DFT results

Within PET-OMat-S (machine-learned potential), C3 Tl4 (space group R-3m, rhombohedral) (remark: without LO-TO splitting) is found to have a highest optical phonon frequency at Γ of 406 cm⁻¹.
Within DFT (PBEsol), ordered PbZr<sub>0.5</sub>Ti<sub>0.5</sub>O<sub>3</sub> (space group Pmm2, orthorhombic) (remark: without LO-TO splitting) is found to have a highest optical phonon frequency at Γ of 714 cm⁻¹.
Within EAM (force field), Al3 Cu1 (space group Pm-3m, cubic) is found to have a G<sub>Hill</sub> of 39.93 GPa, a VRH-averaged elastic modulus E of 106.2 GPa, an E − E(C2/m) of -2.44 meV atom⁻¹, a Poisson's ratio (Hill) of 0.330, a v<sub>L</sub> (polycrystal) of 6.383 km s⁻¹ and a polycrystalline shear wave velocity of 3.219 km s⁻¹.
H3 K1 Nb1 (space group Pm-3m, cubic) was studied in HSE06 hybrid DFT, where its calculated band gap E<sub>g</sub> equals 0.0 eV.